Simulation summary

When ThCd3 in P63/mmc is calculated with r²SCAN, the smallest principal value of the phonon-limited resistivity tensor at 300 K is 39.78 μΩ-cm. We ran r²SCAN+rVV10 on CuPSiZr in P4/nmm and found that its energy width of the hyperbolic regime is 0.00 eV, its CIE 1976 a,b chroma is 4, its L* colour parameter is 75, its colour coordinate a* is -1, its color coordinate b* is 3 and its smallest principal value of ħω_p is 2.22 eV. We ran r²SCAN on GaPH2Br2 in Imm2 and found that its crystal density is 3.17 g/cm3, its energy relative to the most stable decomposition products is -34 meV atom⁻¹ and its cohesive energy Ec is 2.81 eV per atom. When BaICl (barium chloride iodide) in Pnma is calculated with r²SCAN+D3, the volume is 34.5 Å³ per atom. When Ge3Br4Cl2 in P-1 is calculated with HSE06, the calculated energy gap is 3.21 eV. When NiCr2Se4 in C2/m is calculated with r²SCAN, the site magnetic moment (max.) is 2.81 μ_B, the saturation magnetisation μ_0M_s is 0.00 T and the lowest energy among non-FM spin configurations, referenced to FM is -35 meV per magnetic atom. When BePb₂Ti₆ in P6̄2m is calculated with r²SCAN, the E_f is -0.14 eV per atom. When NNbO₂Rb₂ in Cmce is calculated with r²SCAN+rVV10, the E_f is -1.95 eV per atom.